DFT results

## As-for-Ga substitution near the interface of Al2O3 with As-terminated In0.5Ga0.5As(001), 5.4 Å into In0.5Ga0.5As from interface 2, lower As-terminated (001) In0.5Ga0.5As against Al2O3, site bonded to 4 As
HSE06 hybrid DFT results
remark: one site in one model; this method missed its lab check
vertical trap level above E_V of In0.5Ga0.5As, charge state +1 → 0: 0.45 eV
Franck-Condon relaxation energy in charge state 0 after the vertical transition from +1: 0.15 eV
vertical trap level above E_V of In0.5Ga0.5As, charge state 0 → +1: 0.14 eV
Franck-Condon relaxation energy in charge state +1 after the vertical transition from 0: 0.17 eV
mass-weighted distortion ΔQ (+1/0): 4.0 amu^½ Å